Computed values

bilayer of α-In2Se3-type In2S3 (fourfold side down) on α-In2Se3-type In2S3 (fourfold side up) in AcBbA AcCbA stacking, sites lettered from the bottom, anions in capitals
functional: DFT-LDA
remark: not checked against measurements; a layer's own planes slip at some shifts, so it may keep its form only by symmetry
energy relative to AcBbA BaAcB stacking: 75.86 meV per unit cell
interlayer spacing between the facing atomic planes: 3.675 Å

a bilayer of α-In2Se3 (fourfold side down) on α-In2Se3 (fourfold side up) in AcBbA AcCbA stacking, sites lettered from the bottom, anions in capitals
functional: optB86b-vdW
remark: not checked against measurements; sensitive to the choice of valence shells
energy relative to AcBbA BaAcB stacking: 92.42 meV per unit cell
interlayer spacing between the facing atomic planes: 3.809 Å